Simulation summary

Task: estimate the HSE06 on r2SCAN geometries result for a Zn atom (bonded to 5 O; 3.26 Å from the defect) at interstitial H (charge +1; as a hydroxyl; nearest metals Ga at 2.5 Å, In at 2.5 Å, In at 2.6 Å, Ga at 2.7 Å and In at 2.8 Å) in amorphous 4:2:3 indium-gallium-zinc oxide (remark: such values missed their lab check; a learned potential made the glass; the sign means little, as η is near 1).
Answer: quadrupole coupling C_Q of ⁶⁷Zn 13.1 MHz